Calculated properties

Crystal & Space group & Functional & Result \\
\hline
Y8Ge3Se4S & R-3m & r²SCAN & interband part of Im ε(ω) at a photon energy of 3 eV 7.7; interband part of Im ε(ω) at a photon energy of 5 eV 6.8 \\
intermetallic Ag6Zn6Ga & P6/mmm, hexagonal & r²SCAN & interband part of Im ε(ω) at a photon energy of 0.5 eV 79; interband part of Im ε(ω) at a photon energy of 0.75 eV 75; interband part of Im ε(ω) at a photon energy of 1 eV 71; interband part of Im ε(ω) at a photon energy of 1.25 eV 51; interband part of Im ε(ω) at a photon energy of 1.5 eV 41; interband part of Im ε(ω) at a photon energy of 2 eV 20 \\
intermetallic SrMgPtAg & R3m, rhombohedral & r²SCAN & interband part of Im ε(ω) at a photon energy of 3 eV 8.1; interband part of Im ε(ω) at a photon energy of 5 eV 2.8 \\
Hf2InP & R-3m & r²SCAN & interband part of Im ε(ω) at a photon energy of 3 eV 15; interband part of Im ε(ω) at a photon energy of 5 eV 8.8 \\
intermetallic SrCa2Pt9 & R-3m, rhombohedral & r²SCAN & interband part of Im ε(ω) at a photon energy of 3 eV 10; interband part of Im ε(ω) at a photon energy of 5 eV 5.3 \\
intermetallic Au3ZnGa & P21/m, monoclinic & r²SCAN & interband part of Im ε(ω) at a photon energy of 3 eV 7.1; interband part of Im ε(ω) at a photon energy of 5 eV 4.5 \\
Pd7As2Te & I4/mmm, tetragonal & r²SCAN & interband part of Im ε(ω) at a photon energy of 3 eV 12; interband part of Im ε(ω) at a photon energy of 5 eV 6.0 \\
intermetallic Ti2Ni9Pt & P4/mmm, tetragonal & r²SCAN & interband part of Im ε(ω) at a photon energy of 0.5 eV 58; interband part of Im ε(ω) at a photon energy of 0.75 eV 46; interband part of Im ε(ω) at a photon energy of 1 eV 57; interband part of Im ε(ω) at a photon energy of 1.25 eV 66; interband part of Im ε(ω) at a photon energy of 1.5 eV 43; interband part of Im ε(ω) at a photon energy of 2 eV 32 \\
intermetallic BaAg5 & F-43m, cubic & r²SCAN & interband part of Im ε(ω) at a photon energy of 0.5 eV 78; interband part of Im ε(ω) at a photon energy of 0.75 eV 38; interband part of Im ε(ω) at a photon energy of 1 eV 29; interband part of Im ε(ω) at a photon energy of 1.25 eV 23; interband part of Im ε(ω) at a photon energy of 1.5 eV 17; interband part of Im ε(ω) at a photon energy of 2 eV 12 \\
Ca4AgGa & P4/mmm & r²SCAN & interband part of Im ε(ω) at a photon energy of 0.5 eV 61; interband part of Im ε(ω) at a photon energy of 0.75 eV 24; interband part of Im ε(ω) at a photon energy of 1 eV 23; interband part of Im ε(ω) at a photon energy of 1.25 eV 21; interband part of Im ε(ω) at a photon energy of 1.5 eV 13; interband part of Im ε(ω) at a photon energy of 2 eV 5.2 \\
Rb2CdNpO6 (rubidium cadmium neptunium oxide) & Fm-3m, cubic & r²SCAN & interband part of Im ε(ω) at a photon energy of 0.5 eV 5.9; interband part of Im ε(ω) at a photon energy of 0.75 eV 6.6; interband part of Im ε(ω) at a photon energy of 1 eV 0.44; interband part of Im ε(ω) at a photon energy of 1.25 eV 0.20; interband part of Im ε(ω) at a photon energy of 1.5 eV 0.26; interband part of Im ε(ω) at a photon energy of 2 eV 0.45 \\
Sc3Ni2B2N3 & I4/mmm, tetragonal & r²SCAN & interband part of Im ε(ω) at a photon energy of 3 eV 9.3; interband part of Im ε(ω) at a photon energy of 5 eV 6.0 \\
intermetallic La2Rh3Pt & R-3m, rhombohedral & r²SCAN & interband part of Im ε(ω) at a photon energy of 0.5 eV 53; interband part of Im ε(ω) at a photon energy of 0.75 eV 52; interband part of Im ε(ω) at a photon energy of 1 eV 39; interband part of Im ε(ω) at a photon energy of 1.25 eV 40; interband part of Im ε(ω) at a photon energy of 1.5 eV 46; interband part of Im ε(ω) at a photon energy of 2 eV 25 \\
Sc4BS3 & Cmmm, orthorhombic & r²SCAN & interband part of Im ε(ω) at a photon energy of 3 eV 5.4; interband part of Im ε(ω) at a photon energy of 5 eV 5.8 \\
intermetallic MnCoIr6 & P4/mmm, tetragonal & r²SCAN & interband part of Im ε(ω) at a photon energy of 3 eV 20; interband part of Im ε(ω) at a photon energy of 5 eV 7.6 \\
intermetallic LaGa4 & Imma, orthorhombic & r²SCAN & interband part of Im ε(ω) at a photon energy of 3 eV 13; interband part of Im ε(ω) at a photon energy of 5 eV 7.6 \\